First-principles data

| formula | system | method | frozen-host frequency of the lowest-lying of the three vibrational modes of the phosphorus atom [1/cm] | P vibrational frequency (second highest of three modes, frozen lattice) [1/cm] | P vibrational frequency (highest of three modes, frozen lattice) [1/cm] |
|---|---|---|---|---|---|
| atomic phosphorus incorporated interstitially just below the (111)-oriented Rh surface | P areal density 1.8 nm⁻², energetically preferred site between 2.15 and 4.3 Å deep | rev-vdW-DF2 | 449 | 451 | 491 |